Calculations on a Zn atom (bonded to 4 O; 3.47 Å from the defect) at an O vacancy (charge +2; the missing O was bonded to 1 In, 2 Ga and 1 Zn; nearest metals In at 2.3 Å, Zn at 2.3 Å, Ga at 2.4 Å, Ga at 2.7 Å and Ga at 2.9 Å) in amorphous InGaZnO4 with HSE06 on r2SCAN geometries (remark: such values missed their lab check; a learned potential made the glass; includes a lasting rearrangement of the glass) yield a quadrupole coupling C_Q of ⁶⁷Zn of 21.9 MHz.